Calculated properties

crystal & case & functional & remark & mean energy of the second-lowest Zr d level in the conduction band (above the valence band edge) [eV] & bottom of the second-lowest Zr d level in the conduction band (above the valence band edge) [eV] & top of the second-lowest Zr d level in the conduction band (above the valence band edge) [eV] & filling of the second-lowest Zr d level in the conduction band [%] & share on Zr of the second-lowest Zr d level in the conduction band [%] \\
\hline
rutile GeO2 (P42/mnm) with Zr on 2.08% of the Ge sites (7.5×10²⁰ cm⁻³) & periodic array of neutral dopants, at the undoped r2SCAN lattice, no spin-orbit coupling & LAK on r2SCAN geometries & not checked against measurements & 5.54 & 5.23 & 5.72 & 0.0 & 67 \\
R3m InGaZnO$_4$ with Zr substituted for 4% of the In atoms (4.9×10²⁰ cm⁻³) & Ga/Zn layer-ordered crystal, periodic neutral dopants, pristine r2SCAN cell, no SOC & TASK on r2SCAN geometries & not checked against measurements & 5.43 & 5.35 & 5.52 & 0.0 & 63 \\